Calculated properties

1. rhombohedral Rb4CaSb2 (#166): r²SCAN high-frequency dielectric constant 6.46
2. orthorhombic Cs2AgNbTe4 (#70): r²SCAN high-frequency dielectric constant 5.49
3. KSnBr3 (R3c): r²SCAN high-frequency dielectric constant 4.12
4. wurtzite LiF (P63mc): r²SCAN high-frequency dielectric constant 1.84; vs expt.: LiF (Fm-3m): electronic permittivity = 1.9 (from n squared)
5. cubic Cs2RbYF6 (#225): r²SCAN high-frequency dielectric constant 2.12, lowest optical phonon frequency at Γ -72 cm^-1, max. Gamma-point phonon frequency (incl. LO/TO splitting) 492 cm^-1
6. triclinic SnSiF6 (#1): PBEsol high-frequency dielectric constant 2.57, lowest optical phonon frequency at Γ 66 cm^-1, max. Gamma-point phonon frequency (incl. LO/TO splitting) 815 cm^-1, mean polar phonon frequency 76 cm^-1
7. tetragonal Ba2CaF6 (#139): r²SCAN high-frequency dielectric constant 2.26, lowest optical phonon frequency 64 cm^-1, frequency of the highest phonon mode 389 cm^-1
8. Janus SnSeS (#156): r²SCAN high-frequency dielectric constant 7.90
9. orthorhombic potassium lutetium tetrafluoride (#63): r²SCAN high-frequency dielectric constant 1.95
10. monoclinic Rb3TaO4 (#8): r²SCAN high-frequency dielectric constant 2.49, lowest optical phonon frequency at Γ -71 cm^-1, max. Gamma-point phonon frequency (incl. LO/TO splitting) 850 cm^-1
11. orthorhombic RbNaSiO3 (#41): r²SCAN high-frequency dielectric constant 2.33, lowest optical phonon frequency at Γ 38 cm^-1, max. Gamma-point phonon frequency (incl. LO/TO splitting) 1074 cm^-1, mean polar phonon frequency 126 cm^-1
12. WOBr3 (C2/m): r²SCAN high-frequency dielectric constant 5.68, lowest optical phonon frequency 23 cm^-1, max. Gamma-point phonon frequency (incl. LO/TO splitting) 746 cm^-1, maximum principal refractive index n_max 2.69, maximum principal-axis Born charge Z* for W 11.49 e
13. cubic CaSnF6 (#225): r²SCAN high-frequency dielectric constant 1.84
14. Li2Mo2O7 (C2/m): r²SCAN high-frequency dielectric constant 3.56, lowest optical phonon frequency at Γ -33 cm^-1, max. Gamma-point phonon frequency (incl. LO/TO splitting) 1005 cm^-1
15. rhombohedral calcium carbodiimide (#166): r²SCAN high-frequency dielectric constant 3.20, lowest optical phonon frequency at Γ 249 cm^-1, max. Gamma-point phonon frequency (incl. LO/TO splitting) 2221 cm^-1, mean polar phonon frequency 276 cm^-1
16. orthorhombic Rb2ZrAs2 (#72): r²SCAN high-frequency dielectric constant 6.02